According to DFT (PBEsol), ordered In<sub>1.5</sub>Al<sub>0.5</sub>Se<sub>3</sub> [R3, rhombohedral] has an E<sub>form</sub> of -0.55 eV atom⁻¹.
At the DFT-LDA level, CuHg<sub>2</sub>GaSe<sub>4</sub> [I-42m, tetragonal] shows an E<sub>form</sub> of -0.33 eV atom⁻¹.
According to r2SCAN meta-GGA, Ta<sub>2</sub>Nb<sub>5</sub> [I4/mmm, tetragonal] has an E<sub>form</sub> of 0.00 eV atom⁻¹.
At the r2SCAN meta-GGA level, ordered RaZr<sub>0.5</sub>Ti<sub>0.5</sub>O<sub>3</sub> [Fm-3m, cubic] shows an E<sub>form</sub> of -3.40 eV atom⁻¹.
According to BEEF-vdW, TiNb<sub>2</sub>CN<sub>2</sub> [P3m1, trigonal] has an E<sub>form</sub> of -0.85 eV atom⁻¹.
At the rVV10 level, YMgNS [R-3m, rhombohedral] shows an E<sub>form</sub> of -1.30 eV atom⁻¹.
According to DFT (PBEsol), TiNb<sub>5</sub>N<sub>3</sub> [Cm, monoclinic] has an E<sub>form</sub> of -1.15 eV atom⁻¹.
According to AM05, In<sub>2</sub>Ga<sub>3</sub>P<sub>3</sub>Te<sub>3</sub> [Pmm2, orthorhombic] (remark: doubtful: it includes the strain energy of another functional's geometry) has an E<sub>form</sub> of -0.28 eV atom⁻¹.
At the HSE06+D3(BJ) level, Y2S2BrI [Pmm2] shows an E<sub>form</sub> of -2.37 eV atom⁻¹.
According to rVV10, W2Sn2Te5Se3 [Pm] has an E<sub>form</sub> of -0.03 eV atom⁻¹.
At the HSE06 hybrid DFT level, Ga2SeS [P2/m] shows an E<sub>form</sub> of -0.64 eV atom⁻¹.
At the AM05 level, ZrTaRu<sub>2</sub> [Fm-3m, cubic] shows an E<sub>form</sub> of -0.44 eV atom⁻¹.
At the RPA@r2SCAN level, β-ZrSi [Cmcm] shows an E<sub>form</sub> of -0.92 eV atom⁻¹. Experiment gives ZrSi (phase not stated) a formation enthalpy of -155 kJ/mol (298 K).
At the DFT (PBEsol) level, MgBe<sub>2</sub>Zn<sub>2</sub>S<sub>5</sub> [R3m, rhombohedral] shows an E<sub>form</sub> of -0.99 eV atom⁻¹.
According to DFT (PBEsol), HfZr<sub>2</sub>Pt<sub>3</sub>Ni<sub>3</sub>Zn<sub>3</sub> [Imm2, orthorhombic] has an E<sub>form</sub> of -0.63 eV atom⁻¹.
According to vdW-DF3-opt1, K5AuI2Br2 [Cm] (remark: doubtful: it includes the strain energy of another functional's geometry) has an E<sub>form</sub> of -1.54 eV atom⁻¹.
At the SOGGA level, AsSeBr [R3m, rhombohedral] (remark: doubtful: it includes the strain energy of another functional's geometry) shows an E<sub>form</sub> of -0.35 eV atom⁻¹.
According to HSE06 hybrid DFT, Nb<sub>4</sub>CuIn [I422, tetragonal] has an E<sub>form</sub> of 0.22 eV atom⁻¹.
According to rSCAN, TiMo<sub>2</sub>Cr [P4/mmm, tetragonal] (remark: doubtful: it includes the strain energy of another functional's geometry) has an E<sub>form</sub> of 0.04 eV atom⁻¹.
At the DFT (PBEsol) level, SrRh<sub>2</sub>SiAs [I4mm, tetragonal] shows an E<sub>form</sub> of -0.90 eV atom⁻¹.
At the HSE06 hybrid DFT level, BaAg2SiSeS3 [Cm] shows an E<sub>form</sub> of -1.01 eV atom⁻¹.
According to DFT-LDA, ZnGeO3 [Amm2] has an E<sub>form</sub> of -1.77 eV atom⁻¹.
According to optB88-vdW, RbCl2 [I4/mmm] has an E<sub>form</sub> of -1.62 eV atom⁻¹.
According to HSE06 hybrid DFT, GaSb<sub>3</sub>SeTe<sub>5</sub> [Pm, monoclinic] (remark: doubtful: it includes the strain energy of another functional's geometry) has an E<sub>form</sub> of -0.17 eV atom⁻¹.
At the MACE-MPA-0 (machine-learned potential) level, Y<sub>2</sub>Pd<sub>2</sub>Ge [Immm, orthorhombic] shows an E<sub>form</sub> of -0.88 eV atom⁻¹.
According to DFT (PBEsol), Sr<sub>3</sub>In<sub>4</sub> [Immm, orthorhombic] (remark: doubtful: it relaxed to a cell whose proportions differ from the given one's by over 8%) has an E<sub>form</sub> of -0.45 eV atom⁻¹.
According to vdW-DF3-opt2, ordered Zr<sub>0.5</sub>Ti<sub>0.25</sub>Hf<sub>0.25</sub>N [P3m1, trigonal] has an E<sub>form</sub> of -1.89 eV atom⁻¹.
According to r2SCAN meta-GGA, K<sub>2</sub>InBiBr<sub>6</sub> [R3, rhombohedral] has an E<sub>form</sub> of -1.40 eV atom⁻¹.
According to rev-vdW-DF2, Sc5FeS6 [P-31m] (remark: not the ground state; doubtful: it includes the strain energy of another functional's geometry) has an E<sub>form</sub> of -1.78 eV atom⁻¹.
At the r2SCAN meta-GGA level, ScHfZnIn [P4mm, tetragonal] shows an E<sub>form</sub> of -0.34 eV atom⁻¹.
At the DFT-LDA level, Sn<sub>3</sub>Ge<sub>8</sub>Si [P3m1, trigonal] shows an E<sub>form</sub> of 0.08 eV atom⁻¹.
At the rVV10 level, VMo<sub>2</sub>S<sub>3</sub>Se<sub>3</sub> [P3m1, trigonal] shows an E<sub>form</sub> of -0.62 eV atom⁻¹.